We ran r2SCAN on HSE06 geometries on Hg on Si's site in beta-Si3N4 in P63/m (charge 0, spin 1, about Cs symmetry, nucleus: Si with 4 N at 1.72 to 1.73 Å, 1.73 Å from the atom with the most spin) (remark: the isotropic part lacks core polarization) and found that its isotropic hyperfine interaction with the ²⁹Si nucleus is 13.0 MHz and its b(²⁹Si) (A∥ = a + 2b) is -0.18 MHz. We ran rev-vdW-DF2 on OH adsorbed on the Rh(211) surface precovered with 5.6 × 10^14 Cl atoms/cm² (1.07 nm² cell) (remark: this method missed its lab check on clean surfaces) and found that its ΔEf [H₂O(g)/H₂(g) reference] is 0.11 eV and its E_ads − E_ads(clean surface), positive if weaker is 0.69 eV. We ran r2SCAN ΔSCF on r2SCAN+rVV10 geometries on an O atom (in C13H17O4Zr; bonded to 2 O) of the adsorbed product of the step O-Zr(MeCp)2(OMe)* + O3 → O-Zr(MeCp)(OMe)(MeCpO3)* (earlier: Zr(MeCp)2Me(OMe) binds at O-H and loses Me as CH4) on α-cristobalite SiO₂(101) with 4.9 Q³ silanols/nm² (coverage 0.61 per nm²) (remark: not checked against measurements; the product may have lower forms; less sure, as electrons probably drifted into a level that the hole pulls down) and found that its ΔBE(O 1s) relative to the O atom bonded to 2 O atoms in O₃(g) is -6.95 eV and its ΔEFS, final-state contribution to the O 1s BE shift relative to O bonded to 2 O in gaseous O₃ is -2.62 eV. We ran DD-PBE0 on r2SCAN geometries on an additional tungsten atom in the amorphous Si₂N₂O matrix (charge 0, mean over cells' lowest sites) (remark: not checked against measurements; a learned potential made the glass; the guest binds to a flaw of the glass in some cells) and found that its solution energy relative to a free W atom is -3.97 eV. We ran HISS on a silicon vacancy (V_Si) near the interface of SiO₂ with (001)-oriented Si₀.₅Ge₀.₅ coherently strained to silicon (4.9 Å into the Si0.5Ge0.5 from interface 1, at a site bonded to 2 Ge + 2 Si, Fermi level at the VBM of Si0.5Ge0.5, against Si) (remark: one site in one model; the defect moves or rebonds away from this site; not checked against measurements) and found that its ΔHf (q = -3) is 6.15 eV. When an O atom (bonded to 1 In and 2 Ga; 3.84 Å from the defect) at an O vacancy (charge 0; the missing O was bonded to 3 In; nearest metals In at 1.4 Å, In at 2.1 Å, In at 2.2 Å, Ga at 3.1 Å and Zn at 3.3 Å) in amorphous indium gallium zinc oxide with an atomic ratio of In:Ga:Zn = 2:3:1 is calculated with r2SCAN meta-GGA (remark: such values missed their lab check; a learned potential made the glass; the sign means little, as η is near 1), the ¹⁷O C_Q is 5.33 MHz and the asymmetry parameter of the nuclear quadrupole interaction is 0.99. When the aqueous Si(OSiH₃)F₂-OSiH₃ + HF₂⁻ reaction (Si–O cleavage, SiO₂ cluster model) (1 further explicit water, etchant at 1 mol/L, associative path) is calculated with r2SCAN-D4/SMD//B3LYP-D4 (remark: this method missed its lab check; with so few waters the separated reactants lie too high, so the etchant seems too reactive), the relative Gibbs energy of the post-reaction complex (25 °C, separated reactants as zero) is -15.0 kJ mol⁻¹. When the reaction ZnEt2 → ZnEt* + Et* (dissociative adsorption) on monolayer MoS2, with one top S in 16 missing (1.40 nm² cell) is calculated with HSE06-D3(BJ)//r2SCAN+rVV10 (remark: r2SCAN+rVV10 missed its lab check on barriers), the activation energy from the adsorbed state is 0.90 eV, the apparent activation energy (TS relative to the separated reactants) is 0.07 eV and the energetic span of the reaction path (largest rise from any state to a later one) is 0.90 eV. We ran HSE06 hybrid DFT on Si_La in hexagonal lanthanum oxide in P3̄m1, #164 (net spin 0 μB at charge +1 and 1 μB at charge 0) (remark: one charge is never the lowest (negative U); depends on the cell's size; the host also self-traps holes; such values missed their lab check) and found that its emission bandwidth at 0 K for hole capture by a center of charge 0 is 0.46 eV. When the C_Si–C_Si pair in diamond cubic silicon (net spin 0 μB at charge 0 and 1 μB at charge -1) is calculated with r2SCAN meta-GGA (remark: the spin is unsure; may be a broken-symmetry spin state; the pair isn't bound at some charges; such values missed their lab check), the full width at half maximum of the emission band at 0 K for electron capture at charge 0 is 0.10 eV and the emission bandwidth at 0 K for hole capture by a center of charge -1 is 0.10 eV. When a C atom (in C2H6Pt; bonded to 3 H and Pt) of reacted Pt(MeCp)Me3 (split into C2H6Pt (on Ni and Si), C6H7 (on Ni and Si) and CH3 (on Si)) on bare NiSi(010), in the setting Pnma, whose b is the shortest axis (coverage 0.89 per nm²) is calculated with PBEsol ΔSCF on r2SCAN+rVV10 geometries (remark: not checked against measurements; the thin slab distorts; the surface is metastable, as it has a lower form; other products may be lower), the C 1s binding energy plus the adsorbate-free surface's work function, minus the 1s binding energy of C bonded to 3 H and Pt in gas-phase Pt(MeCp)Me3 is -1.12 eV. We ran r2SCAN+rVV10//rev-vdW-DF2 on splitting of chemisorbed Al(CH₃)F₂ into adsorbed Al(CH₃)F and a fluorine adatom on Al-terminated NiAl(100) (remark: the same calculation in rev-vdW-DF2 missed its lab check) and found that its activation energy from the adsorbed reactant is 0.56 eV and its apparent activation barrier, referenced to the gas-phase reactant is -2.33 eV. We ran HSE06 hybrid DFT on an O atom (bonded to 3 Hf at 2.08 to 2.16 Å; 4.3 Å into the amorphous HfO2 from the SiO2/HfO2 interface nearest the channel's upper face) in a stack of HfO₂/SiO₂ gate stack on Si₀.₅Ge₀.₅(001) biaxially strained to Si (remark: one small model of the interface; the alloy is an ordered stand-in) and found that its q_IAO(O) in the ground state is -0.79 e. We ran DFT (PBEsol) on Zr substituting for Cu at the (211) twin boundary in θ-CuAl2 (one solute atom per 0.74 nm²) (remark: not checked against measurements; a lower, rearranged form isn't counted; may depend strongly on the coverage) and found that its change in Griffith work of interfacial separation per solute atom (Rice-Wang, negative if embrittling), solute kept at the site where cleavage finds it is 0.17 eV. When F_As in ordered AlSb₀.₁₂₅As₀.₈₇₅ in F4̄3m, #216 (an ordered alloy, on the 24g site with 4 Al neighbours at a mean 2.47 Å) is calculated with HSE06 hybrid DFT, the shortest F–Al bond length, q = +2 is 1.88 Å, the F dopant offset from the lattice site at q = +2 is 1.07 Å, the shortest F–Al bond length, q = 0 is 1.90 Å and the F dopant offset from the lattice site at q = 0 is 1.30 Å. When the C-O pair (interstitial C and interstitial O) in Ru (ruthenium) in P6₃/mmc, #194 (96-site supercell, 4.14 Å apart, sharing no host neighbours, C beside 6 Ru, O beside 4 Ru) is calculated with r2SCAN meta-GGA (remark: not checked against measurements; may not be converged with the cell's size), the binding energy Eb (positive values indicate an attractive interaction) is 0.021 eV. We ran LAK ΔSCF on r2SCAN geometries on a Ga atom (neighbours O at 1.83, 1.85 and 1.91 Å; H at 1.59 Å; nearest metal Zn at 3.08 Å; 1.59 Å from the defect) at interstitial H (charge -1; as H on metal; nearest metals Ga at 1.6 Å, In at 2.3 Å, Zn at 2.7 Å, In at 2.8 Å and In at 3.3 Å) in amorphous indium gallium zinc oxide with an atomic ratio of In:Ga:Zn = 3:2:1 (remark: not checked against measurements; a learned potential made the glass; usually not the lowest form at this charge; without the cell's charged background, about 0.2 eV higher per unit of positive charge) and found that its Ga 2p BE shift vs. mean Ga BE of the defect-free film is -0.15 eV. We ran PBEsol on HSE06 geometries on the Y_Hf–Ti_Hf pair in m-hafnium oxide (charge 0, spin 1/2, about C1 symmetry, nucleus: O with 1 Ti at 1.87 Å, 1 Hf at 2.13 Å and 1 Y at 2.46 Å, 2.26 Å from the atom with the most spin) (remark: a lower, rearranged state exists) and found that its isotropic part of the ¹⁷O hyperfine tensor is -25.1 MHz, its anisotropic part b of the ¹⁷O hyperfine interaction (A∥ = a_iso + 2b) is -41.2 MHz, its eQV_zz/h at the ¹⁷O nucleus is -3.99 MHz and its spin-up minus spin-down electron count in the atom's Voronoi cell is 0.271 electrons. We ran r2SCAN meta-GGA on an ordered alloy with Cu on 1 of 16 Mo sites in Mo in Im-3m (neutral Mo15Cu cell of symmetry Pm-3m, in tension along [100], other stresses relaxed) and found that its volumetric strain at a tensile strain of 1% is 0.4 %, its volumetric strain at a tensile strain of 2.5% is 1.1 %, its volumetric strain at a tensile strain of 5% is 2.1 %, its volumetric strain at a tensile strain of 7.5% is 3.1 %, its volumetric strain at a tensile strain of 10% is 3.9 % and its volumetric strain at a tensile strain of 11.2% is 4.1 %. We ran HSE06 hybrid DFT on the Y_Al–Ca_Al pair in corundum (alumina) (charge 0, spin 1/2, about C1 symmetry, nucleus: O with 4 Al at 1.85 to 1.99 Å, 2.54 Å from the atom with the most spin) and found that its p-orbital spin population in the atom's PAW sphere is 0.044 electrons. We ran r2SCAN ΔSCF on r2SCAN+rVV10 geometries on an F atom (in F6Mo; bonded to Mo; accepting an H bond from O; one of 5 alike) of reacted MoF6 (split into F5Mo (on Ge) and F (on Si)) on Si0.5Ge0.5(100), with OH on each dimer's Si and H on its Ge, on alternate sides of the row (coverage 0.82 per nm²) (remark: its lab check passed, but had no case like this; one random arrangement of the alloy; other products may be lower; less sure, as electrons probably drifted into a level that the hole pulls down) and found that its EB(F 1s) (adsorbate-free surface E_vac = 0, calibrated to one experimental line) is 688.88 eV. We ran r2SCAN meta-GGA on an O atom (neighbours Ga at 1.86 Å (which has 4 O), Ga at 1.97 Å (4 O), Ga at 2.07 Å (5 O); 1.7 Å from the defect) at an O vacancy holding one H (charge 0; as H on metal; the missing O was bonded to 4 Ga; nearest metals Ga at 1.7 Å, Ga at 2.0 Å, Ga at 2.1 Å, Ga at 2.1 Å and Ga at 3.3 Å) in amorphous In-Ga oxide (In:Ga = 1:2) (remark: not checked against measurements; a learned potential made the glass; this form is never the stable one in HSE06) and found that its isotropic ¹⁷O hyperfine constant a_iso is -77.0 MHz, its smallest-magnitude ¹⁷O A-tensor principal component is -61.0 MHz, its ¹⁷O hyperfine principal value (intermediate in magnitude) is -61.0 MHz and its largest-magnitude principal value of the ¹⁷O hyperfine tensor is -110 MHz. When TiSi2 in Fddd (C54 structure, axes b < a < c, in compression along [100], other stresses relaxed) is calculated with RPBE (remark: past the first instability in r2SCAN), the compressive true stress σ_true at 12% compressive strain is 56.5 GPa, the compressive true stress σ_true at 14% compressive strain is 69.1 GPa, the compressive true stress σ_true at 14.5% compressive strain is 70.3 GPa, the compressive true stress σ_true at 14.8% compressive strain is 69.2 GPa, the compressive true stress σ_true at 15% compressive strain is 65.0 GPa and the compressive true stress σ_true at 16% compressive strain is 45.0 GPa. We ran r2SCAN molecular dynamics on a recoiling F atom in AlF₃ (aluminum fluoride) (α-AlF3 structure, bonded to 2 Al, 176-atom cell at 0 K, kicked about 3° off [10-10], 49° from pointing at a bonded neighbour, on a line that passes 0.3 Å from the F atom 5.0 Å ahead, one trajectory after a recoil of 29.7 eV) and found that its PE at 340.71 fs, referenced to the perfect lattice is 10.98 eV. We ran transition-state theory on r2SCAN+rVV10 on one He atom in a-LaAlO₃ (at one cell's bottleneck, in a ring of 2 Al, 2 La and 4 O atoms, centred 1.83 Å from the nearest atom of the undisturbed glass, closest contact He to O 2.09 Å) (remark: not checked against measurements; a learned potential made the glass; the top is approximate, as no saddle converged; uncertain by an order of magnitude or more; a real film may be far more permeable) and found that its decadic logarithm of the gas permeability coefficient in mol·m⁻¹·s⁻¹·Pa⁻¹ for that cell at infinite dilution and 25 °C is -38.0, its decadic logarithm of the gas permeability coefficient in mol·m⁻¹·s⁻¹·Pa⁻¹ for that cell at infinite dilution and 200 °C is -29.0 and its decadic logarithm of the gas permeability coefficient in mol·m⁻¹·s⁻¹·Pa⁻¹ for that cell at infinite dilution and 400 °C is -24.4. We ran r2SCAN meta-GGA on an O atom (neighbours Ga at 1.84 Å (which has 4 O), Ga at 1.85 Å (4 O), Zn at 2.06 Å (5 O); H at 2.27 Å; 2.27 Å from the defect) at an O vacancy with one H 2.9 Å away (charge -1; as H on metal; the missing O was bonded to 3 In; the metals nearest to the vacant site are In at 1.9 Å, In at 1.9 Å, In at 2.0 Å, Zn at 2.9 Å and Ga at 3.5 Å) in amorphous phase of InGaZnO₄ (3 K/ps quench) (remark: not checked against measurements; a learned potential made the glass; metals trap two of the electrons, and in HSE06 such forms are almost never as stable as charge +1; includes a lasting rearrangement of the glass; without the cell's charged background, about 0.2 eV higher per unit of positive charge; with the core hole its sign may differ) and found that its initial-state O 1s binding energy relative to the average for oxygen in the defect-free film is -0.08 eV and its ΔEB(O 1s, initial state) with respect to the same site in the defect-free cell is -0.70 eV. When an O atom (bonded to 2 Ga; 3.48 Å from the defect) at interstitial H (charge -1; as a hydroxyl; nearest metals Ga at 2.5 Å, Ga at 2.5 Å, Ga at 2.6 Å, Ga at 3.0 Å and Ga at 3.1 Å) in Ga-Zn-O in the amorphous phase (Ga:Zn at. ratio 2:1) is calculated with LAK on r2SCAN geometries (remark: such values missed their lab check; a learned potential made the glass; metals trap two of the electrons; includes a lasting rearrangement of the glass), the ¹⁷O C_Q is -5.12 MHz. When V_Ti in anatase titanium dioxide (net spin 0 μB at charge -2 and 1 μB at charge -3, in a metastable form at charge -2) is calculated with HSE06 hybrid DFT (remark: one charge is never the lowest (negative U); a lower electronic state was found; from an extrapolated curve; such values missed their lab check), the Franck–Condon relaxation energy in charge state -3 after a vertical transition from charge state -2 is 4.28 eV. We ran ωB97M-V/C-PCM//B3LYP-D4 on the cleavage of the Y–O bond by HF in water for the YF₂(H₂O)-OY(OH)₂(H₂O) cluster model of Y₂O₃ (3 further explicit waters, etchant at 1 mol/L, a path on which the metal first binds the new group) (remark: this method missed its lab check; includes the metal's uptake of water; the metal may hold too few waters; forms with a further bridge, which can be much lower, were left out) and found that its relative Gibbs energy ΔG of the intermediate (bond uncleaved, incoming non-water group bound to the metal, 25 °C, separated reactants as zero) is -181.9 kJ mol⁻¹, its Gibbs free energy of TS2 (Y–O bond cleavage) relative to the separated reactants at 25 °C is -151.3 kJ mol⁻¹ and its relative Gibbs energy of the post-reaction complex (25 °C, separated reactants as zero) is -125.4 kJ mol⁻¹. When the third TS in breaking the Ta-O bond of the Ta₂O₅ model cluster TaO(OH)₂-OTaO(OH)₂ with F⁻ ions in water (4 further explicit waters, etchant at 1 mol/L, a path on which the metal first binds the new group; at this point: Ta-O breaks) is calculated with ωB97M-V/SMD//B3LYP-D4, the Wiberg index of the scissile Ta–O bond to the leaving group is 0.04, the IAO partial charge of the central Ta is 1.97 e and the q_IAO(leaving O) is -0.83 e. When gaseous RuCpCl (name: chloro(cyclopentadienyl)ruthenium) is calculated with binary-encounter-Bethe (BEB) theory on G0W0 levels//ωB97X-D3(BJ) (remark: not checked against measurements), the total EI cross section (70 eV) is 22.0 Å², the total EI cross section (100 eV) is 21.2 Å², the total EI cross section (200 eV) is 16.8 Å², the total EI cross section (500 eV) is 9.82 Å² and the total EI cross section (1000 eV) is 5.94 Å². We ran LAK on r2SCAN geometries on an O atom (bonded to 1 Ga and 3 Zn at 1.85 to 2.11 Å) in Ga-Zn-O in the amorphous phase (Ga:Zn at. ratio 1:1) (defect-free, quenched sample 5) (remark: such values missed their lab check; a learned potential made the glass) and found that its ¹⁷O C_Q is 2.39 MHz.